Calculated properties

## wurtzite GaN (space group P6₃mc), P–H complex (P_N–Hᵢ), Cs-symmetric defect, net charge -1
RPBE at r²SCAN's lattice results
smallest bond length r(H–Ga) at the defect centre: 1.649 angstrom